First-principles data

CsLa₄Al₂Si₈ in #164; r2SCAN; net spin moment 0.00 μB per atom
LaBiGa₂O₆ in #36, (201) facet; r2SCAN; surface energy 1.13 J/m2
Tl4Sr8PdNb10MoO40 in P4/m; r2SCANh; ΔEf -2.76 eV/atom
V6O11F in Amm2; r2SCAN; highest magnetic moment on any atom 1.18 μ_B; saturation magnetisation μ_0M_s 0.46 T; absolute spin polarisation at the Fermi level 100 %; E(lowest non-FM order) − E(FM) 50 meV per magnetic atom
LiNiSn in #59, (113) facet, non-spin-polarized; r2SCAN; surface energy 0.72 J/m2
AuSc15O16(SeO3)8 in P1; r2SCAN; B0 92 GPa
Sr21Zn41Si3P40 in P3; LAK; net spin moment 0.00 μB per atom
K2NiF4-type dibarium stannate, oxygen self-interstitial; r2SCAN; binding energy of a single interstitial O atom -0.72 eV; ΔV_rel(O_i) 10.2 Å³
LiAl₇O₂N₆ in #164; r2SCAN; cell volume per atom 10.0 A^3/atom
NbRuGe in #62; r2SCAN; density 9.54 g/cm^3; formation energy ΔEcp relative to the most competing phases 12 meV per atom; E_coh 6.00 eV/atom; DOS at EF 0.73 per eV per atom
Ga₄Ir₅SiO₂₀ in #65; r2SCAN; calculated E_gap 0.00 eV
Ga₂Nb₅O₁₀ in #38, (100) facet; r2SCAN; ionization potential 5.16 eV